DFT results

With MACE-MPA-0 (machine-learned potential), we obtain for the (11-20) surface of PtCuSn2 (space group P-3m1) (8.2 Å film) a surface energy of 0.80 J m-2.

In the lab, GaAs (zinc-blende, F-43m) shows a surface energy of 0.86 J/m² ((110) face). Calculations on wurtzite GaAs(10-10) (space group P63mc) (10.5 Å film) with DFT (r2SCAN) yield a surface energy of 0.62 J m-2.